First-principles data

Crystal & Case & Functional & Rh-O distance (new bond in the first product) [Å] & Rh-O Mayer bond order (new bond in the first product) & Hirshfeld charge on the Rh in the first product [e] & H-O distance (new bond in the second product) [Å] & H-O Mayer bond order (new bond in the second product) \\
\hline
the gas-phase protolysis Rh(acac)(cod) + CH3CH(CH3)OH → Rh(CH3CH(CH3)O)(cod) + Hacac & Hacac: acetylacetone (enol), acac: acetylacetonate, cod: 1,5-cyclooctadiene & ωB97X-D3(BJ) & 1.97 & 0.61 & 0.33 & 1.01 & 0.86 \\